AgCuAl2 (P-6m2)
functional: GGA-PBE
energy of formation: -0.08 eV/atom

Ta2Nb2AsP3 (#5)
functional: PET-OMAD-S (machine-learned potential)
energy of formation: -0.96 eV/atom

GeSb2Se2Te2 (Imm2)
functional: MACE-MPA-0 (machine-learned potential)
energy of formation: -0.10 eV/atom

TiNbC2 (P4/mmm)
functional: GGA-PBE
energy of formation: -0.79 eV/atom